First-principles data

| crystal | space group | system | method | mean radial displacement of the defect's first coordination shell (positive outward) [Å] | maximum atomic displacement in the host lattice [Å] |
|---|---|---|---|---|---|
| monoclinic FeKSe2 | C2 | neutral vacancy on the iron sublattice, 32-atom cell | DFT (r2SCAN) | -0.144 | 0.695 |
| tsumoite (bismuth monotelluride) | - | neutral vacancy on the bismuth sublattice (site 1 of 3), 36-atom cell | PBE+D3(BJ) | -0.017 | 0.212 |
| hexagonal PtMo | P-6m2 | neutral antisite platinum on the molybdenum sublattice, under -1% of biaxial strain in the (0001) plane, 36-atom cell | DFT (PBEsol) | 0.006 | 0.036 |
| orthorhombic TaNb2TiSi4 | Pmm2 | neutral vacancy on the titanium sublattice, 32-atom cell | DFT (PBEsol) | -0.084 | 0.166 |
| monoclinic Si2CO6 | C2 | neutral antisite silicon on the carbon sublattice, 36-atom cell | DFT (PBEsol) | 0.217 | 0.227 |
| monoclinic Mo5W3N8 | Cm | neutral vacancy on the nitrogen sublattice (site 5 of 6), 32-atom cell | DFT (r2SCAN) | 0.019 | 0.156 |
| Sc3InN4 | I4/mmm | neutral N vacancy (next to 1 In and 5 Sc), 40-atom cell | DFT (r2SCAN) | 0.056 | 0.317 |
| tetragonal Pb4SSe3 | P4/mmm | neutral vacancy on the sulfur sublattice, 32-atom cell | DFT (r2SCAN) | -0.031 | 0.128 |
| zinc metagermanate ilmenite | - | neutral antisite zinc on the germanium sublattice, 40-atom cell | DFT (PBE) | 0.106 | 0.154 |
| monoclinic GeSi2N4 | Pm | neutral vacancy on the germanium sublattice (site 1 of 2), 28-atom cell | DFT (PBE) | 0.013 | 0.214 |
| ScAlN2 | Cmmm | neutral Al vacancy, under +1.6% of biaxial strain in the (110) plane ({100} on the underlying cubic axes), 32-atom cell | DFT (PBEsol) | 0.222 | 0.255 |
| tetragonal InSc2YN4 | I-4m2 | neutral antisite yttrium on the scandium sublattice (site 1 of 2), 32-atom cell | DFT (PBEsol) | 0.067 | 0.085 |